formula; case; theory; remark; result
amorphous Al2O3 with 7.2 OH per nm²; reaction O-H* + CoCp(CO)2 → O-Co(CO)2* + CpH (CoCp(CO)2 = dicarbonyl(cyclopentadienyl)cobalt), 1.11 nm² cell, gas at 10 Pa; transition-state theory on HSE06-D3(BJ)//r2SCAN+rVV10; "r2SCAN+rVV10 missed its lab check on sticking probabilities; includes a surface proton's move; one patch of a glass that a learned potential made; the slab has a lower form"; "Arrhenius activation energy for reaction from the adsorbed state (250 °C) 1.48 eV; base-10 logarithm of the unimolecular rate constant from the adsorbed state in s⁻¹ at 250 °C -1.4"
bare TiN(100); "reaction Ru(tmm)(CO)3 → Ru(tmm)(CO)2* + CO* (Ru(tmm)(CO)3 = tricarbonyl(trimethylenemethane)ruthenium) at a full inhibitor layer of HCOOH (bound by HCOOH → CHO2* + ½ H2; 5.6 per nm²), less one molecule per cell,, 1.78 nm² cell, gas at 10 Pa"; transition-state theory on r2SCAN+rVV10; "not checked against measurements; from a constrained structure, not a true saddle; its electronic state is in doubt; the top may be a constrained point on the way into the layer; with estimated vibrations"; "Arrhenius activation energy for reaction from the adsorbed state (250 °C) 1.47 eV; lg(A/s⁻¹) for the forward reaction of the adsorbed reactant, T = 250 °C 13.1; base-10 logarithm of the unimolecular rate constant from the adsorbed state in s⁻¹ at 250 °C -1.1; decadic logarithm of the reverse reaction rate constant, k in s⁻¹, at 250 °C 7.2; log10 of the forward turnover frequency in s⁻¹ at 250 °C, neglecting the reverse reaction -6.2"
methylated amorphous SiO2 as a model for SiOCH, with 2.8 Si–CH3 nm⁻² and 1.4 OH nm⁻²; reaction O-H* + AlEt3 → O-AlEt2* + C2H6 (AlEt3 = triethylaluminium), 1.45 nm² supercell, gas pressure 10 Pa; transition-state theory on r2SCAN+rVV10; "this method missed its lab check on sticking probabilities; one patch of a glass that a learned potential made; the slab may have a lower form"; "Arrhenius activation energy for reaction from the adsorbed state (250 °C) 0.23 eV; lg(A/s⁻¹) for the forward reaction of the adsorbed reactant, T = 250 °C 13.2; base-10 logarithm of the unimolecular rate constant from the adsorbed state in s⁻¹ at 250 °C 11.0; decadic logarithm of the reverse reaction rate constant, k in s⁻¹, at 250 °C -4.3; log10 of the reaction probability at 250 °C 0.0"
clean ruthenium (0001) surface; reaction AlCl3 → AlCl2* + Cl*, 1.01 nm² supercell, gas pressure 10 Pa; transition-state theory on optB88-vdW//r2SCAN+rVV10; r2SCAN+rVV10 missed its lab check on sticking probabilities; "Arrhenius activation energy for reaction from the adsorbed state (250 °C) 0.05 eV; base-10 logarithm of the unimolecular rate constant from the adsorbed state in s⁻¹ at 250 °C 12.0; decadic logarithm of the reverse reaction rate constant, k in s⁻¹, at 250 °C 10.2; log10 of the forward turnover frequency in s⁻¹ at 250 °C, neglecting the reverse reaction 4.3"
bare W(110); "reaction SiH2(NEt2)2 → SiH(NEt2)2* + H* (SiH2(NEt2)2 = bis(diethylamino)silane) at a full inhibitor layer of (dimethylamino)trimethylsilane (bound by SiMe3(NMe2) → SiC5H14N* + ½ H2; 2.0 per nm²), less one molecule per cell,, 1.48 nm² cell, gas at 10 Pa"; transition-state theory on rev-vdW-DF2//r2SCAN+rVV10; "not checked against measurements; with estimated vibrations"; "Arrhenius activation energy for reaction from the adsorbed state (250 °C) 0.04 eV; base-10 logarithm of the unimolecular rate constant from the adsorbed state in s⁻¹ at 250 °C 12.7; decadic logarithm of the reverse reaction rate constant, k in s⁻¹, at 250 °C 11.1; log10 of the reaction probability at 250 °C 0.0"
amorphous Si3N4 with 4.3 NH2 and 4.3 NH per nm²; "reaction [C2H3O2]* + Ru(tmm)(CO)3 → [C2H3O2]Ru(tmm)(CO)2* + CO (Ru(tmm)(CO)3 = tricarbonyl(trimethylenemethane)ruthenium) at a full inhibitor layer of acetic acid (bound by AcOH + NH2* → C2H3O2* + NH3; 4.3 per nm²), 1.16 nm² cell, gas at 10 Pa"; transition-state theory on r2SCAN+rVV10; "not checked against measurements; an unconfirmed saddle; its edge-sharing tetrahedra may be unusually reactive; one patch of a glass that a learned potential made; the slab has a lower form; with estimated vibrations"; "Arrhenius activation energy for reaction from the adsorbed state (250 °C) 1.95 eV; lg(A/s⁻¹) for the forward reaction of the adsorbed reactant, T = 250 °C 13.5; base-10 logarithm of the unimolecular rate constant from the adsorbed state in s⁻¹ at 250 °C -5.3; decadic logarithm of the reverse reaction rate constant, k in s⁻¹, at 250 °C 8.2; log10 of the reaction probability at 250 °C -17.7"
bare Cu(111); "reaction Hf(NEtMe)4 → C12H31HfN4* + H* (by C-H scission; Hf(NEtMe)4 = tetrakis(ethylmethylamido)hafnium) at a full inhibitor layer of pyridine (bound by pyridine → C5H4N* + ½ H2; 4.7 per nm²), less one molecule per cell,, 1.48 nm² cell, gas at 10 Pa"; transition-state theory on optB88-vdW//r2SCAN+rVV10; "not checked against measurements; with estimated vibrations"; "Arrhenius activation energy for reaction from the adsorbed state (250 °C) 1.84 eV; base-10 logarithm of the unimolecular rate constant from the adsorbed state in s⁻¹ at 250 °C -5.3; decadic logarithm of the reverse reaction rate constant, k in s⁻¹, at 250 °C 8.2; log10 of the reaction probability at 250 °C -14.2"
amorphous WO3 slab with a surface OH density of 4.1 per nm², modeling the native oxide on tungsten; "reaction [C4H12NSi]H* + MoO2Cl2 → [C4H12NSi]MoO2Cl* + HCl at a full inhibitor layer of bis(dimethylamino)dimethylsilane (bound by SiMe2(NMe2)2 + 2 H* → SiC4H13N* + C2H7N; 2.0 per nm²), 1.46 nm² supercell, gas pressure 10 Pa"; transition-state theory on ωB97M-V//r2SCAN+rVV10; "not checked against measurements; from a constrained structure, not a true saddle; one patch of a glass that a learned potential made; other bonds change too; the reference layer relaxed to a lower form; with estimated vibrations"; "Arrhenius activation energy for reaction from the adsorbed state (400 °C) 1.11 eV; base-10 logarithm of the unimolecular rate constant from the adsorbed state in s⁻¹ at 400 °C 4.9; log10 of the reaction probability at 400 °C -6.2"
amorphous TiO2 film surface with an areal OH density of 4.1/nm²; "reaction O-H* + TiCl4 → O-TiCl3* + HCl at a full inhibitor layer of butanethiol (bound by BuSH + OH* → C4H9S* + H2O; 2.7 per nm²), 1.46 nm² supercell, gas pressure 10 Pa"; transition-state theory on ωB97M-V//r2SCAN+rVV10; "not checked against measurements; an unconfirmed saddle; one patch of a glass that a learned potential made; with estimated vibrations"; "Arrhenius activation energy for reaction from the adsorbed state (250 °C) 1.03 eV; base-10 logarithm of the unimolecular rate constant from the adsorbed state in s⁻¹ at 250 °C 3.1; decadic logarithm of the reverse reaction rate constant, k in s⁻¹, at 250 °C 12.5; log10 of the reaction probability at 250 °C 0.0"
amorphous HfO2 with 6.7 OH per nm², carrying the product of MoF6 → MoF5* + F* (with one of the surface's O pulled off it and onto the Mo in the product's settled form); reaction MoOF5* + H2 → MoHOF4* + HF, 1.19 nm² cell, gas at 10 Pa; transition-state theory on HSE06-D3(BJ)//r2SCAN+rVV10; "not checked against measurements; a higher saddle may lie on the way; an unconfirmed saddle; one patch of a glass that a learned potential made; the precursor's own reaction is doubtful; with estimated vibrations"; "Arrhenius activation energy for reaction from the adsorbed state (250 °C) 1.51 eV; base-10 logarithm of the unimolecular rate constant from the adsorbed state in s⁻¹ at 250 °C -2.6; decadic logarithm of the reverse reaction rate constant, k in s⁻¹, at 250 °C 7.7; log10 of the reaction probability at 250 °C -15.8"
clean molybdenum (110) surface; "reaction Ru(EtCp)2 → C14H17Ru* + H* (by C-H scission; Ru(EtCp)2 = bis(ethylcyclopentadienyl)ruthenium) at a full inhibitor layer of ethanol (bound by EtOH → C2H5O* + ½ H2; 5.9 per nm²), less one molecule per cell,, 1.54 nm² supercell, gas pressure 10 Pa"; transition-state theory on optB88-vdW//r2SCAN+rVV10; "not checked against measurements; the reference layer relaxed to a lower form; with estimated vibrations"; "Arrhenius activation energy for reaction from the adsorbed state (250 °C) 0.93 eV; base-10 logarithm of the unimolecular rate constant from the adsorbed state in s⁻¹ at 250 °C 3.9; decadic logarithm of the reverse reaction rate constant, k in s⁻¹, at 250 °C 1.7; log10 of the reaction probability at 250 °C -7.6"
hydroxylated m-ZrO2(-111) with 4.5 × 10¹⁴ bridging OH/cm²; "reaction O-H* + MoO2Cl2 → O-MoO2Cl* + HCl at a full inhibitor layer of bis(dimethylamino)dimethylsilane (bound by SiMe2(NMe2)2 + H* → SiC4H12N* + C2H7N; 2.3 per nm²), 1.33 nm² supercell, gas pressure 10 Pa"; transition-state theory on HSE06-D3(BJ)//r2SCAN+rVV10; "not checked against measurements; an unconfirmed saddle; the reference layer relaxed to a lower form; with estimated vibrations"; "Arrhenius activation energy for reaction from the adsorbed state (400 °C) 1.69 eV; base-10 logarithm of the unimolecular rate constant from the adsorbed state in s⁻¹ at 400 °C -1.7; log10 of the reaction probability at 400 °C -15.7"